According to DD-RSH-CAM, Mg3SSe2 (Immm, #71) (+2% biaxial strain in (001), no Poisson relaxation) has a calculated band gap E_g of 3.07 eV.